Calculated properties

Formula & Space group & Case & Method & Remark & ω$_{max}$(Γ) [cm-1] \\
\hline
Hf$_{2}$Si$_{3}$C$_{4}$Ge & R3m, no. 160 & at 6 GPa & r2SCAN & without LO-TO splitting & 849 \\
Rb$_{2}$O & P4$_{2}$/mnm, no. 136 & - & r2SCAN & without LO-TO splitting & 256 \\